First-principles data

formula  space group  case  theory  remark  result  expt.
zinc-blende BePo  F-43m  -  phonons at Γ and the response to a field (r2SCAN)  -  zero-frequency dielectric constant ε(0) given to AMSET 9.7; effective polar-mode energy Epo 57 meV  -
TeO2  P212121  wavelength: 532  HSE06 with independent particles, at long wavelengths  -  n(0) (HSE06, IPA) 2.11; HSE06 independent-particle birefringence in the long-wavelength limit 0.074  TeO2 (P41212): refractive index = 2.325 (mean index); TeO2 (tellurite, Pbca): size of the birefringence = 0.35 (single crystal, at 671 nm)
triclinic CrVMoO7  P-1  temperature: 300, grain: 50  Boltzmann equation in PET-OMat, on a structure that the potential relaxed and DFT didn't  without scattering by spins  κL along b at 300 K (BTE, MLIP) 2.11 W m⁻¹ K⁻¹; MLIP-based BTE lattice thermal conductivity along c at 300 K 2.83 W m⁻¹ K⁻¹; average lattice thermal conductivity at 300 K for a grain size of 50 nm (BTE, machine-learning potential) 2.18 W m⁻¹ K⁻¹  -
orthorhombic VCrB2  Amm2  -  r2SCAN with the coupling to phonons  -  Sommerfeld constant from r2SCAN with any spin-orbit coupling correction included 8.58 mJ/(mol K²)  -
cubic RhSbTe  P213  -  r2SCAN+D4  -  volume 22.1 Å^3/atom  -
hexagonal Zr2ZnAl3  P63/mmc  -  r2SCAN+rVV10  -  volume 17.2 Å^3/atom  -
Mn12Ge5  R32  -  r²SCAN  -  redness minus yellowness (a* − b*) -3.6  -
monoclinic Sn2SiTe6  C2/c  -  r2SCAN+rVV10  -  ΔEf -0.07 eV per atom  -
orthorhombic Sc2CuSe  Cmcm  -  Boltzmann equation in the hybrid HSE06  -  wave-like tunneling fraction of κL at 300 K from the Boltzmann transport equation with HSE06 4.64 %; mean phonon Γ/ω (HSE06, 300 K) 1.3 %  -
orthorhombic CaRh2O4  Pnma  -  r²SCAN  -  r2SCAN high-frequency relative permittivity 7.86  -
rhombohedral Mn4RhS8  R3m  -  r²SCAN  -  ΔEf -0.81 eV per atom  -
kravtsovite (PdAg2S)  -  (110) surface plane  r2SCAN+rVV10  -  specific surface energy 0.84 J/m2  -
triclinic Sr2Co(SeO3)3  P-1  -  r2SCAN+U  -  bulk modulus B0 47 GPa  -
rhombohedral W7Cr  R-3m  -  r²SCAN  -  shear modulus G 154 GPa; Young's modulus (Y) 396 GPa  -
Li2ZnGeO4  Pc  -  r2SCAN+rVV10  -  static dielectric constant ε0 6.5  -
Ni7B3  P63mc  -  r²SCAN  -  phonon-limited resistivity along the most conductive direction at 300 K 18.46 μΩ-cm  -
rhombohedral BiScS3  R3c  -  HSE06  -  calculated smallest direct gap 2.43 eV  -
NdAg2Si2  I4/mmm  (112) surface  r²SCAN  -  work function φ 4.23 eV  -
MgSnP2  I-42d  temperature: 300  r2SCAN+rVV10  -  κL along the highest-κ direction at 300 K (r2SCAN, BTE) 20.40 W m⁻¹ K⁻¹; r2SCAN-BTE orientationally averaged lattice thermal conductivity at 300 K in the isotopically pure limit 19.78 W m⁻¹ K⁻¹; four-phonon scattering rate of heat-carrying phonons normalized to their total rate at 300 K (Boltzmann equation, r2SCAN functional) 7.9 %; phonon MFP at 50% of cumulative κL at 300 K from the Boltzmann transport equation with r2SCAN 241.4 nm; κph,a (300 K, r2SCAN BTE) 17.92 W m⁻¹ K⁻¹; phonon thermal conductivity along b at 300 K from r²SCAN Boltzmann transport calculations 17.92 W m⁻¹ K⁻¹  -
Y2GaTe  R-3m  (10-17) surface  r²SCAN  -  work function φ 4.05 eV  -
triclinic Li4Fe(P3O9)2·4H2O  P-1  -  r2SCAN+U  -  bulk modulus B0 34 GPa  -
trigonal La2LuSe3  P-3m1  -  r²SCAN  -  bulk modulus B0 77 GPa  -
trigonal Co2GaGe2  P-3m1  -  r²SCAN  -  net magnetic moment μ 0.00 Bohr magnetons per atom  -
1T'-TaTe2  C2/m  -  r2SCAN+rVV10  -  shear modulus G 26 GPa; Young's modulus (Y) 65 GPa  -